An O atom (bonded to 4 In; 3.47 Å from the defect) at interstitial H (charge -1; as H on metal; nearest metals In at 1.9 Å, In at 1.9 Å, Zn at 2.7 Å, In at 3.2 Å and In at 3.3 Å) in non-crystalline In–Ga–Zn oxide with [In]:[Ga]:[Zn] = 3:2:1 was studied in r2SCAN meta-GGA (remark: such values missed their lab check; a learned potential made the glass; usually not the lowest form at this charge), where its C_Q(¹⁷O) equals -2.08 MHz and its asymmetry parameter of the nuclear quadrupole interaction equals 0.48.

Substitutional Se on the O site in low quartz (SiO$_2$) (net magnetization 1 μB (q = +1), 0 μB (q = 0)) was studied in DD-r2SCAN (remark: such values missed their lab check), where its E(q = +1, R$_{eq}$ of q = 0) − E(q = +1, R$_{eq}$ of q = +1) equals 1.06 eV, its Huang-Rhys parameter for charge state +1, from the relaxed geometry of charge state 0 equals 20, its accepting-mode phonon energy ħΩ for charge state +1, along the +1/0 configuration coordinate equals 43 meV, its E(q = 0, R$_{eq}$ of q = +1) − E(q = 0, R$_{eq}$ of q = 0) equals 1.09 eV, its Huang-Rhys parameter for charge state 0, from the relaxed geometry of charge state +1 equals 19 and its accepting-mode phonon energy ħΩ for charge state 0, along the +1/0 configuration coordinate equals 46 meV.

Within HSE06 hybrid DFT, oxygen vacancy (V_O) close to the interface between amorphous HfO$_2$ and amorphous InGa$_3$Zn$_2$O$_8$ (with the Fermi level at the a-InGa$_3$Zn$_2$O$_8$ VBM and O$_2$ molecules as reference state, 1.4 Å into a-InGa$_3$Zn$_2$O$_8$ from interface 1, bonds to 2 gallium and 1 hafnium) (remark: one site in one model; includes a wider rearrangement of the stack; not checked against measurements) is found to have a ΔE$_f$, charge state +1 of 0.44 eV.

SiCl$_4$/bixbyite-In$_2$O$_3$(111) (clean surface) (0.56 intact molecules per nm²) was studied in r2SCAN+rVV10 (remark: not checked against measurements; at best metastable, as a reacted form is lower in r2SCAN+rVV10), where its E$_{ad}$ (negative values indicate attraction to the surface) equals -0.73 eV.

Within B2GP-PLYP-D3(BJ)//ωB97X-D3(BJ), gaseous HfHF2⁻ (singlet, anion of: difluorohydridohafnium) is found to have an E$_{el}$(S = 1) − E$_{el}$(S = 0) of 0.64 eV.

Within RPBE//rev-vdW-DF2, Al(CH$_3$)$_3$(ads) on Mo(110) (remark: the same calculation in rev-vdW-DF2 missed its lab check; some starts fell apart, so it may be short-lived) is found to have an adsorption energy, with more negative values meaning stronger binding of -0.57 eV and an E$_{form}$ (ref. Al(s), CH$_4$(g), H$_2$(g)) of 1.54 eV.

CO on I-precovered Ru(0001) (4.9 I/nm²) (surface cell area 1.02 nm²) was studied in r2SCAN+rVV10//rev-vdW-DF2 (remark: the same calculation in rev-vdW-DF2 missed its lab check on clean surfaces), where its adsorption energy, with more negative values meaning stronger binding equals -2.20 eV and its ΔE$_{ads}$ relative to the clean surface (positive = weaker adsorption) equals 0.02 eV.

the ML SnS$_2$/ML Ga$_2$S$_3$ vdW heterostructure (Ga$_2$S$_3$ in the polar α-In$_2$Se$_3$ phase) (1×1 SnS$_2$ on the octahedral side of a 1×1 polar layer, the latter strained to match with its dipole pointing away from the interface) was studied in HSE06-D3(BJ) on r2SCAN+rVV10 geometries (remark: not checked against measurements), where its electrostatic potential step ΔV (upper minus lower vacuum) equals -1.606 V.